Simulation summary

compound  space group  theory  result
Au5In  P-62m  PET-MAD-S 1.6 (machine-learned potential)  shear modulus (Hill average) 18.98 GPa; Young's modulus (Hill average) 53.78 GPa; elastic constant C11 132.9 GPa; elastic constant C12 99.23 GPa; elastic constant C13 92.23 GPa; elastic constant C33 136.1 GPa
monoclinic Zn<sub>2</sub>Pt<sub>4</sub>Y<sub>3</sub>Ca  C2  PET-OMAD-S (machine-learned potential)  shear modulus (Hill average) 37.09 GPa; Young's modulus (Hill average) 99.84 GPa; Poisson's ratio (Hill average) 0.346; longitudinal speed of sound in a polycrystal 3.954 km/s; transverse speed of sound in a polycrystal 1.918 km/s; elastic Debye temperature 236.2 K
AuInS2  R-3m  LDA  shear modulus (Hill average) 14.90 GPa; Young's modulus (Hill average) 41.84 GPa; elastic constant C11 80.73 GPa; elastic constant C12 40.34 GPa; elastic constant C13 63.14 GPa
tetragonal AuPdSr<sub>2</sub>N  P4/mmm  PET-MAD-S 1.6 (machine-learned potential)  shear modulus (Hill average) 35.77 GPa; Young's modulus (Hill average) 90.79 GPa; elastic constant C11 110.6 GPa; elastic constant C12 23.94 GPa; elastic constant C13 35.59 GPa; elastic constant C33 206.9 GPa